Computed values

crystal, system, method, energy of mixing from HfZrSe4 and HfZrS4 as such sheets [meV/atom]
Hf2Zr2Se3S5, atomically thin sheet, GGA-PBE, 1.216